We ran DFT (PBEsol) on Cd₃BeTe₃S (Cm, monoclinic) and found that its effective mass of electrons is 0.11 m_0.

When CsNa2H3 (Immm) is calculated with DFT (r2SCAN) (remark: doubtful), the effective mass of electrons is 0.52 m_0.

We ran TASK on NbLuYAsO₈ (I4̄m2, tetragonal) and found that its effective mass of electrons is 1.76 m_0.

When Al₂CaAs₂ (R3̄m, rhombohedral) is calculated with hybrid DFT (HSE06), the effective mass of electrons is 0.33 m_0.

When sodium hexafluorohafnate(IV) (Na₂HfF₆) (P3̄1m, trigonal) is calculated with rMS-RPBEl, the effective mass of electrons is 0.60 m_0.

We ran hybrid DFT (HSE06) on HgZn₂CdSTe₃ (Amm2, orthorhombic) and found that its effective mass of electrons is 0.12 m_0.

When TaNa₃SeS₃ (Cm, monoclinic) is calculated with DFT (PBEsol), the effective mass of electrons is 1.02 m_0.

We ran TASK on RbInI2 (C2/c) (remark: doubtful) and found that its effective mass of electrons is 0.46 m_0.

We ran hybrid DFT (HSE06) on In₆Si₅ (R3̄c, rhombohedral) and found that its effective mass of electrons is 0.07 m_0.

When Al₃In₄P₆As (Cm, monoclinic) is calculated with DFT (r2SCAN) (remark: doubtful), the effective mass of electrons is 0.14 m_0.

We ran DFT (PBEsol) on ZnCdCaS₃ (Cm, monoclinic) and found that its effective mass of electrons is 0.23 m_0.

We ran DFT (r2SCAN) on BeSiSb₂ (I4̄2d, tetragonal) and found that its effective mass of electrons is 0.30 m_0.

When Nb₂TaSe₆H₃ (Cm, monoclinic) is calculated with TASK (remark: doubtful), the effective mass of electrons is 0.82 m_0.

When CsK2YNb2O8 (P-3m1) is calculated with DFT (PBEsol), the effective mass of electrons is 0.98 m_0.

We ran DFT (r2SCAN) on HgMgSrN₂ (I4mm, tetragonal) and found that its effective mass of electrons is 0.58 m_0.

We ran HISS on Be₂Li₃NaTe₄ (Cm, monoclinic) and found that its effective mass of electrons is 0.66 m_0.

We ran DFT (r2SCAN) on ZnCa₂O₃ (Immm, orthorhombic) and found that its effective mass of electrons is 0.63 m_0.

When MgCu₂SiSeTe₃ (Cm, monoclinic) is calculated with DFT (r2SCAN) (remark: doubtful), the effective mass of electrons is 0.35 m_0.

When CsRbAu2H6 (I-4m2) is calculated with r2SCAN+D3(BJ) (remark: doubtful), the effective mass of electrons is 0.43 m_0.

When Rb2GeSeTe (P21/m) is calculated with DFT (r2SCAN), the effective mass of electrons is 0.36 m_0.

When ordered MgS₀.₂Te₀.₈ (I4̄m2, tetragonal) is calculated with TASK, the effective mass of electrons is 0.46 m_0.

When Rb2PdF3I (Amm2) is calculated with DFT (r2SCAN), the effective mass of electrons is 1.09 m_0.

We ran DFT (r2SCAN) on calcium silicon nitride (CaSiN₂) (I4̄2d, tetragonal) and found that its effective mass of electrons is 1.34 m_0.

When Li₄Si₂SeS₅ (P1, triclinic) is calculated with DFT (LDA) (remark: doubtful), the effective mass of electrons is 0.49 m_0.